First-principles data

Task: estimate the scalar-relativistic ωB97M-V result for a free pair of neutral carbon and palladium atoms (lowest-energy electronic solution found, vs. two non-interacting atoms) (remark: not checked against measurements).
Answer: pair potential V(r) at r = 1 Å 29.61 eV, pair potential V(r) at r = 1.1 Å 15.43 eV, pair potential V(r) at r = 1.2 Å 7.196 eV, pair potential V(r) at r = 1.3 Å 2.404 eV, pair potential V(r) at r = 1.4 Å -0.320 eV and pair potential V(r) at r = 1.5 Å -1.778 eV